We ran DFT (r2SCAN) on NiNb₂(001) surface (space group P4₂/mnm) and found that its surface energy γ is 2.48 J/m².

When G-La₂Si₂O₇(101) surface (space group P2₁/c) is calculated with DFT (r2SCAN) (remark: perhaps lowered by a distortion), the surface energy γ is 0.82 J/m².